Simulation summary

LDA gives Hf3RhCu2Al3 [No. 157] a density of states within about 0.4 eV of the Fermi level of 0.669 states/eV per atom.

r2SCAN+D3(BJ) gives a neutral N interstitial in ZrTiTe4 [No. 10] (48 atoms per supercell) a largest shift of a host atom of 0.821 Å.

PBEsol predicts that In substituting for Zn in LaZnSi [P63/mmc] (1 in 12) has a density of states within about 0.4 eV of the Fermi level of 0.604 states/eV per atom.

PBEsol gives a neutral native Pd interstitial in Pd2AgSn [No. 123] (32 atoms per supercell) a density of states within about 0.4 eV of the Fermi level of 0.458 states/eV per atom.

LDA predicts that the (110) facet of ScTiNi2 [No. 123] (d_slab = 6.4 Å) (remark: doubtful: it includes the strain energy of another functional's geometry) has a surface energy of 1.77 J/m².

N12 gives Li substituting for Cu (site 2 of 5) in NiAg2Cu5 [R3m] (20% Li) a density of states within about 0.4 eV of the Fermi level of 0.442 states/eV per atom, a net spin moment of the cell of 0.002 μB and a largest spin moment on one atom of 0.002 μB.

r2SCAN+rVV10 gives MnRh6SiAs3 [No. 187] a density of states within about 0.4 eV of the Fermi level of 0.436 states/eV per atom, a spin polarisation near the Fermi level of -8.37 % and a largest spin moment on one atom of 4.497 μB.

MACE-MPA-0 (machine-learned potential) predicts that Ta3NbNi12 [No. 71] has a volume of 12.5 Å³ per atom.

MACE-MPA-0 (machine-learned potential) predicts that Cs2IrCl4Br2 [No. 139] has a bulk modulus of 8 GPa.

HSE06 gives a substitutional vanadium impurity at the Ti site in gadolinium titanate pyrochlore (on 1 of 8 sublattice sites) (remark: doubtful: it includes the strain energy of another functional's geometry) a substitution energy of 1.96 eV.

PBEsol predicts that a (001)-oriented slab of dysprosium monoselenide (thickness ≈ 12 Å) has a theoretical band gap of 0.00 eV.

vdW-DF gives a neutral Br vacancy (site 3 of 3) in K2Li3Br5 [C2/m] (30-atom cell) (remark: doubtful: the cell's symmetry or starting geometry may have kept it from a lower structure) a theoretical widest gap near the Fermi level of 4.114 eV and a theoretical gap between filled and empty levels of 0.026 eV.

LDA gives a sheet of Bi2Sb2SeSTe4 (remark: doubtful: it includes the strain energy of another functional's geometry) a formation energy of -0.17 eV per atom.

PBEsol gives the (010) facet of Y6GaTe5 [No. 12] (d_slab = 12.8 Å) a work function of 3.09 eV.

r2SCAN+rVV10 predicts that the (101) surface of Ti2Rh4Ni2B [I4/mmm] (8.8 Å film) has a density of states within about 0.2 eV of the Fermi level of 0.931 states/eV per atom.

PBEsol gives the (111) surface of L12 TiAl3 [Pm-3m] (11.4 Å film) a density of states within about 0.2 eV of the Fermi level of 0.387 states/eV per atom.

r2SCAN+D3(BJ) predicts that the (010) facet of LiMgCl2Br [No. 11] (d_slab = 5.6 Å) has a surface energy of 0.42 J/m².

HSE06 gives a substitutional Nb impurity at the Ta site (site 2 of 2) in TaIr [No. 51] (4.17% Nb substitution) (remark: doubtful: the cells may differ in a second way, such as a distortion that only some of them made, so their differences needn't come from the stated change) a density of states within about 0.4 eV of the Fermi level of 0.361 states/eV per atom.

r²SCAN gives a neutral Al-on-Sr antisite in Sr2Pt4AlSi3 [No. 115] (30 atoms per supercell) a density of states within about 0.4 eV of the Fermi level of 0.438 states/eV per atom.

optB88-vdW gives a (110)-oriented slab of CaMgYZn (thickness ≈ 10 Å) a theoretical band gap of 0.00 eV.

HSE06 predicts that Fe4As4TeSe3 [No. 1] has a formation energy of -0.06 eV per atom.

HSE06+D3(BJ) gives a neutral W vacancy defect in TaNbW2S8 [No. 187] (pure-element reservoirs, 48-atom supercell) (remark: doubtful: it includes the strain energy of another functional's geometry) a formation energy of 7.25 eV.

PET-MAD-S 1.6 (machine-learned potential) gives a substitutional Tl impurity at the Hg site in Cd3HgSe4 [No. 31] (on 1 of 4 sublattice sites) a substitution energy of 0.11 eV.

PBEsol predicts that ScTa4Fe5 [P4/mmm] has a volume of 14.0 Å³ per atom.

PBEsol gives TaVW4Mo2 [No. 115] a volume of 15.5 Å³ per atom.

HSE06 predicts that Hf substituting for Y in Y2RuNi [P4/mmm] (1 in 16) has a substitution energy of -0.36 eV.

HSE06 predicts that the (10-11) facet of Ti7Cr6 [No. 166] (d_slab = 12.3 Å) has a work function of 3.70 eV.

r2SCAN+D3(BJ) predicts that a neutral Cl-on-S antisite in ZrSHCl [No. 160] (28 atoms per supercell) has a mean outward shift of the defect site's first shell of neighbours of 0.005 Å and a largest shift of a host atom of 0.059 Å.

HSE06 predicts that a substitutional Ge impurity at the Si site (next to 4 Mn and 1 Si) in MnFeSi4 [No. 123] (on 1 of 36 sublattice sites) (remark: doubtful: it includes the strain energy of another functional's geometry) has a substitution energy of 0.31 eV.

r²SCAN gives TaSn2S3Se3 [No. 156] a density of states within about 0.4 eV of the Fermi level of 0.232 states/eV per atom.

LDA gives a substitutional As impurity at the Sn site in Ti5Sn3 [No. 193] (on 1 of 12 sublattice sites) (remark: doubtful: it includes the strain energy of another functional's geometry) a substitution energy of -1.47 eV.

EAM (force field) predicts that Ni3AlAg2Cu9 [No. 8] has a shear modulus (Hill average) of 26.97 GPa, a Young's modulus (Hill average) of 74.85 GPa, a highest zone-centre vibration of the computed cell of 318.5 cm⁻¹, an energy of mixing from NiAgCu3 and NiAlCu3 in the R3m structure of 0.993 meV/atom, a Poisson's ratio (Hill average) of 0.388 and a longitudinal speed of sound in a polycrystal of 4.167 km/s.